First-principles data

r²SCAN gives Ni2IrInB in P4/mmm a N(E_F) with SOC of 0.43 per eV per atom.

r²SCAN+U predicts that rhombohedral Ni2FeAsO6 in R3 has a total magnetic moment per atom of 0.0 Bohr magnetons per atom.

r²SCAN+rVV10 gives K4(Se2)(SeH)2 in C2/m an n-type DOS effective mass of 1.3 m_e, an effective density of states for electrons at T = 300 K of 3.9e+19 per cm³, a gap to the next-higher conduction band of 0.75 eV, an effective mass of holes of 1.9 m_e, a m_dh* of 2.3 m_e and a N_V (300 K) of 9e+19 per cm³.

r²SCAN predicts that monoclinic Li4AlIrO6 in C2 has a worst-axis ρ_0λ of 404 ×10⁻¹⁶ Ω m² and a transport spin polarization of -100 %.